When ZnInAlTe4 (I-4, tetragonal) is calculated with r²SCAN+rVV10, the conduction-band density-of-states effective mass is 0.33 m_0, the NC (300 K) is 4.8e+18 per cm³, the ΔE to next CB is 0.87 eV, the effective hole mass is 0.57 m_0, the mdh* is 1.3 m_0 and the effective density of states in the valence band at 300 K is 3.5e+19 per cm³.
When C7H7ClCuNO2 (P2_1/c, monoclinic) is calculated with r²SCAN+rVV10, the conduction-band density-of-states effective mass is 8.6 m_0, the NC (300 K) is 6.4e+20 per cm³, the ΔE to next CB is 0.00 eV, the effective hole mass is 45 m_0, the mdh* is 15 m_0 and the effective density of states in the valence band at 300 K is 1.4e+21 per cm³.
When SrAg5F8 (I-4m2, tetragonal) is calculated with r2SCAN, the conduction-band density-of-states effective mass is 5.6 m_0, the NC (300 K) is 3.4e+20 per cm³, the CB1–CB2 separation within the CBM spin channel is 1.59 eV, the effective hole mass is 6.1 m_0, the mdh* is 7.4 m_0 and the effective density of states in the valence band at 300 K is 5.1e+20 per cm³.
We ran r²SCAN+rVV10 on TlIO2Cl2 (Cmcm, orthorhombic) and found that its conduction-band density-of-states effective mass is 1.4 m_0, its NC (300 K) is 4e+19 per cm³, its ΔE to next CB is 1.51 eV, its effective hole mass is 0.53 m_0, its mdh* is 1.5 m_0 and its effective density of states in the valence band at 300 K is 4.6e+19 per cm³.
When NaAmW2O8 (I-4) is calculated with r2SCAN, the conduction-band density-of-states effective mass is 10 m_0, the NC (300 K) is 8.1e+20 per cm³, the CB1–CB2 separation within the CBM spin channel is 1.83 eV, the opposite-spin CB edge relative to the overall CB minimum is 1.89 eV, the effective hole mass is 42 m_0 and the mdh* is 24 m_0.
We ran r²SCAN+U on Li4ScUO6 (C2) and found that its conduction-band density-of-states effective mass is 18 m_0, its NC (300 K) is 1.9e+21 per cm³, its CB1–CB2 separation within the CBM spin channel is 0.01 eV, its opposite-spin CB edge relative to the overall CB minimum is 0.10 eV, its mdh* is 19 m_0 and its effective density of states in the valence band at 300 K is 2e+21 per cm³.
When CsInI4 (P2_1/c, monoclinic) is calculated with r²SCAN+rVV10, the conduction-band density-of-states effective mass is 1.3 m_0, the NC (300 K) is 3.6e+19 per cm³, the ΔE to next CB is 0.00 eV, the effective hole mass is 1.4 m_0, the mdh* is 3.6 m_0 and the effective density of states in the valence band at 300 K is 1.7e+20 per cm³.
We ran r2SCAN on SrAg2ZrF8 (Pmmm, orthorhombic) and found that its conduction-band density-of-states effective mass is 0.64 m_0, its NC (300 K) is 1.3e+19 per cm³, its ΔE to next CB is 0.61 eV, its effective hole mass is 17 m_0, its mdh* is 16 m_0 and its effective density of states in the valence band at 300 K is 1.7e+21 per cm³.
When Sr2CuNSe (P4/mmm) is calculated with r2SCAN, the conduction-band density-of-states effective mass is 0.46 m_0, the NC (300 K) is 7.7e+18 per cm³, the ΔE to next CB is 1.25 eV, the effective hole mass is 0.75 m_0, the mdh* is 1.6 m_0 and the effective density of states in the valence band at 300 K is 5e+19 per cm³.
We ran r2SCAN on KBiTeO6 (P312, trigonal) and found that its conduction-band density-of-states effective mass is 0.64 m_0, its NC (300 K) is 1.3e+19 per cm³, its ΔE to next CB is 2.91 eV, its effective hole mass is 11 m_0, its mdh* is 15 m_0 and its effective density of states in the valence band at 300 K is 1.4e+21 per cm³.
When Mg2(AsO4)F (Cc, monoclinic) is calculated with r2SCAN, the conduction-band density-of-states effective mass is 0.46 m_0, the NC (300 K) is 7.8e+18 per cm³, the ΔE to next CB is 1.74 eV, the effective hole mass is 11 m_0, the mdh* is 11 m_0 and the effective density of states in the valence band at 300 K is 9.3e+20 per cm³.
When C18H16Br2N4 (P2_1/c, monoclinic) is calculated with r²SCAN+rVV10, the conduction-band density-of-states effective mass is 4.2 m_0, the NC (300 K) is 2.1e+20 per cm³, the ΔE to next CB is 0.00 eV, the effective hole mass is 4.0 m_0, the mdh* is 3.7 m_0 and the effective density of states in the valence band at 300 K is 1.8e+20 per cm³.